Simulation summary

InAl2NP2 (I-4m2) was studied in DFT (PBE), where its formation energy per atom equals -0.5 eV per atom.

Within DFT (PBE), Al3In2As3Sb2 (Cm) is found to have a formation energy per atom of -0.3 eV per atom.

W3Ta5 (Cmm2) was studied in PET-OMat-S (machine-learned potential), where its formation energy per atom equals 0.0 eV per atom.

In3Li5O4 (C2/m) was studied in DFT (PBEsol), where its formation energy per atom equals -1.2 eV per atom.

Within PBE+U, MgCo2V2O8 (C2/m) is found to have a formation energy per atom of -2.2 eV per atom.

Re2S2SeTe (P3m1) was studied in r2SCAN meta-GGA (remark: doubtful: it includes the strain energy of another functional's geometry), where its formation energy per atom equals -0.1 eV per atom.

Within LAK, ScTaC2 (R-3m) (remark: doubtful: it includes the strain energy of another functional's geometry) is found to have a formation energy per atom of -0.8 eV per atom.

Within DFT-LDA, Ga3Al2Sb4As (R3m) is found to have a formation energy per atom of -0.2 eV per atom.

Within DFT (PBEsol), Ni3Au (Fm-3m) is found to have a formation energy per atom of 0.2 eV per atom.

Within DFT (PBEsol), Hf2Ti6CN3 (C2/m) is found to have a formation energy per atom of -1.3 eV per atom.

Within PET-OMat-S (machine-learned potential), MnCoPd (I4mm) is found to have a formation energy per atom of 0.0 eV per atom.

2H-CuAlO2 (P63/mmc) was studied in DFT (PBEsol), where its formation energy per atom equals -2.2 eV per atom.

RuWO5 (Amm2) was studied in r2SCAN meta-GGA, where its formation energy per atom equals -1.7 eV per atom.

Within DFT-LDA, Ba2PSbSe6 (Fm-3m) is found to have a formation energy per atom of -0.8 eV per atom.

Within PET-MAD-S 1.6 (machine-learned potential), Al3P2Sb (P3m1) is found to have a formation energy per atom of -0.5 eV per atom.

Within DFT (PBEsol), Fe4Se3F5 (Cmcm) (remark: not the ground state) is found to have a formation energy per atom of -1.0 eV per atom.

Within DFT (PBE), Ru2P3 (P63/mmc) is found to have a formation energy per atom of -0.1 eV per atom.

Sr2ZrTiO6 (Amm2) was studied in r2SCAN meta-GGA, where its formation energy per atom equals -3.5 eV per atom.

Pb2ScNbO6 (Amm2) was studied in r2SCAN meta-GGA, where its formation energy per atom equals -2.5 eV per atom.

Within PET-MAD-S 1.6 (machine-learned potential), VMoGeSi3 (Amm2) is found to have a formation energy per atom of -0.3 eV per atom.

Sr2ZrHfO6 (Amm2) (relaxed from orthorhombic Amm2) was studied in r2SCAN meta-GGA (remark: doubtful: it includes the strain energy of another functional's geometry), where its formation energy per atom equals -3.7 eV per atom.

Within PBE+D3(BJ), P2Se5 (Fdd2) is found to have a formation energy per atom of 0.2 eV per atom.

Within PBE+D3, Cd2MgZnTe4 (P2221) is found to have a formation energy per atom of -0.5 eV per atom.

Within vdW-DF, BaPbO3 (Imma) (initial space group C2/m) is found to have a formation energy per atom of -1.9 eV per atom.

A two-dimensional structure of BiSb3S6 was studied in MACE-MPA-0 (machine-learned potential) (remark: doubtful: it relaxed to a cell whose proportions differ from the given one's by over 8%), where its formation energy per atom equals -0.3 eV per atom.

Within PET-OMat-S (machine-learned potential), FeCo2NiB4 (Pm) is found to have a formation energy per atom of -0.3 eV per atom.

Within PET-OMat-S (machine-learned potential), Sc4In2AlN7 (R3m) is found to have a formation energy per atom of -1.2 eV per atom.

TiSi4C5 (R3m) was studied in DFT (PBE), where its formation energy per atom equals -0.2 eV per atom.

Within PBE+U, KFeV2O6 (P4mm) is found to have a formation energy per atom of -2.1 eV per atom.

Within DFT (PBEsol), HgCd2Te3 (P3m1) is found to have a formation energy per atom of -0.3 eV per atom.

Measurements on HgBr (I4/mmm) find a formation enthalpy of -206.9 kJ/mol for Hg2Br2 (tetragonal). Within DFT-LDA, HgBr (I4/mmm) is found to have a formation energy per atom of -0.6 eV per atom.

Within PET-OMAD-S (machine-learned potential), Zr2Si4C3Ge3 (P3m1) is found to have a formation energy per atom of 0.1 eV per atom.